Computed values

DFT-PBEsol predicts that a neutral S vacancy in CuInS2 in P63/mmc (32-atom cell, from the pure elements) (remark: doubtful) has a formation enthalpy of 2.5 eV.
DFT (LDA) predicts that Ge_Al (6-fold site) in MgAl2O4 in R3m (25% Ge) has a theoretical widest gap in the density of states around E_F of 2.241 eV and a theoretical gap between the highest occupied and lowest unoccupied levels of 0.000 eV.
SevenNet-l3i5 (machine-learned potential) gives a MoO2(001) slab in Fd-3m (6.1 Å film) a surface formation energy of 0.8 J m⁻².
PET-OMat-S (machine-learned potential) predicts that neutral V_W in WMoSe4 in Pmmn (24-atom cell, from the pure elements) (remark: doubtful: it includes the strain energy of another functional's geometry) has a formation enthalpy of 4.3 eV.
HSE06@PBE gives K4AgAuBi2 in C2/m a theoretical electronic band gap of 1.3 eV.
RPBE gives a (11-20)-oriented film of VN (about 8 Å thick) (remark: doubtful) an average DOS within approximately ±0.2 eV of the Fermi level of 0.606 states/eV per atom.
DFT-PBE predicts that Cs_K in KNaTiF6 in F-43m (1 in 4) has a lattice parameter a of 8.483 angstrom, an average distance from the dopant site to its 12 nearest neighbors of 3.097 angstrom and a relative change in volume per atom of 2.456 %.
PET-OMAD-S (machine-learned potential) predicts that Sn3Ge3N8 in Pm has a formation energy per atom of 0.1 eV/atom.